Computed values

## rhombohedral CsAgH₂ in R3̄c, #167
r²SCAN results
calculated density: 4.25 g/cm³
energy above the convex hull of competing phases: 39 meV atom⁻¹
cohesive energy Ec: 2.16 eV/atom

## orthorhombic TbCuGa in Pnma, #62
GGA-PBE results
elastic shear modulus: 43.3 GPa
elastic modulus: 110 GPa